DFT results

## K4TlInCl6 [C2/m], +1% biaxial strain in the (010) plane
r²SCAN results
V/N: 32.1 Å3/atom

## Mn3PtN [P-4m2]
PBEsol results
polycrystalline shear wave velocity: 3.080 km/s
θ_D^el: 454.3 K

## Ag4CuAuTa2Te8 [I-4m2]
r²SCAN results
remark: doubtful
average electron effective mass: 0.98 mₑ

## NiAgSn6 [P3]
PET-OMat-S (machine-learned potential) results
compression modulus: 52 GPa

## RbNaRhF6 [P312]
HISS results
remark: doubtful
calculated energy gap: 3.62 eV

## In4N2PSb [Amm2]
HSE06 results
electronic DOS in a window of about ±0.2 eV centered on the Fermi energy: 0.086 states/eV per atom

## Ca4NiS6 [R-3c]
PBEsol results
remark: doubtful: the gap is so narrow that the bands may be inverted
hole eff. mass (directional harmonic avg.): 0.606 mₑ

## WNb2S6 [P-6m2], pressure: 2 GPa
rev-vdW-DF2 results
V/N: 18.4 Å3/atom

## Hf9Ni11 [I4/m], pressure: 4 GPa
PET-OMAD-S (machine-learned potential) results
V/N: 14.8 Å3/atom

## Y2ScInN4 [Pmmm]
EV93 results
remark: doubtful
mean electronic dielectric constant ε_∞: 9.813
static refractive index n(0) averaged over directions: 3.133

## RbBiS2 [R-3m]
RPA@r²SCAN results
remark: doubtful: it includes the strain energy of another functional's geometry
E_form: -0.97 eV per atom

## Rb2CuNiCl6 [P-3m1]
r²SCAN results
remark: doubtful: the average over energy may be far from the value at the Fermi level itself, and can even change the other way
electronic DOS in a window of about ±0.2 eV centered on the Fermi energy: 0.471 states/eV per atom

## YHf3N4 [P63/mmc]
HSE06 results
C33: 465.0 GPa
C44: 174.4 GPa
Voigt-Reuss-Hill Poisson ratio ν_VRH: 0.222
longitudinal sound speed in the polycrystalline material: 6.375 km/s
polycrystalline shear wave velocity: 3.813 km/s
θ_D^el: 546.1 K

## Hf5FeZn4 [P4/mmm]
PBEsol results
compression modulus: 133 GPa

## rhombohedral lanthanum orthoferrite, -2% strain applied along the [11-20] axis
HSE06 results
net magnetization: 1.00 μ_B/atom
experiment: unstrained LaFeO3 (orthorhombic perovskite, Pnma): saturation moment per atom = 0.0088 μB (single crystal, in a saturating field, weak ferromagnetic moment of canted antiferromagnet, bulk)

## Sc3Zn4Si4 [Immm]
PET-OMAD-S (machine-learned potential) results
V/N: 15.9 Å3/atom

## NbW3S4Se4 [P-6m2], -3% (0001) biaxial strain
rev-vdW-DF2 results
electronic DOS in a window of about ±0.4 eV centered on the Fermi energy: 0.285 states/eV per atom
energy difference ΔE with respect to the unstrained lattice: 27.67 meV atom⁻¹
mean in-plane stress σ_∥ (positive = tensile): -7.258 GPa

## InAl4P4As [I-4]
r²SCAN results
density: 3.202 g/cc
average nearest-neighbor distance ⟨d_NN⟩: 2.394 Å
cell parameter a: 8.838 Å
c: 5.598 Å
average nearest-neighbor distance at the 4-coordinate In site: 2.549 Å

## BaSrCrNbO6 [F-43m], spins alternating (111) planes
PBEsol results
V/N: 12.4 Å3/atom

## Hf2Ir3Ni4 [C2/m]
PET-OMat-S (machine-learned potential) results
E_form: -0.40 eV per atom

## PtZn7Ag [Fmm2]
MACE-MPA-0 (machine-learned potential) results
E_form: -0.16 eV per atom

## Ga4AlInN6 [Cmmm], +1.6% [001] uniaxial strain, lateral dimensions fixed
PBEsol+D3 results
remark: doubtful: the gap is so narrow that the bands may be crossed or inverted
calculated energy gap: 0.06 eV

## RuNi4 [Immm]
r²SCAN results
E_form: 0.12 eV per atom

## Y3CoZn2 [P4/mmm], pressure: 2 GPa
PBEsol results
V/N: 19.9 Å3/atom

## AgPdSn [F-43m]
M06-SX results
electronic DOS in a window of about ±0.2 eV centered on the Fermi energy: 0.343 states/eV per atom
Fermi velocity averaged over the Fermi surface: 13.07 10⁵ m/s

## Mn2Cu9Sb [P4/mmm]
PBEsol results
V/N: 12.7 Å3/atom

## Ti3V2N4 [C2/m]
PET-MAD-S 1.6 (machine-learned potential) results
compression modulus: 250 GPa

## CsRbIrCl4Br2 [I-4m2], +3.6% (001) biaxial strain
PBEsol results
remark: doubtful: the average over energy may be far from the value at the Fermi level itself, and can even change the other way
electronic DOS in a window of about ±0.2 eV centered on the Fermi energy: 0.807 states/eV per atom

## Hg3PI3 [Pm]
WC results
hole eff. mass (directional harmonic avg.): 0.193 mₑ

## La6AsP4Bi [C2/m]
HSE06 results
calculated energy gap: 0.00 eV

## VRuIrSi3 [Pmm2]
MACE-MPA-0 (machine-learned potential) results
compression modulus: 177 GPa

## Hf3Ru2Ni [P4/mmm]
AM05 results
electronic DOS in a window of about ±0.4 eV centered on the Fermi energy: 0.642 states/eV per atom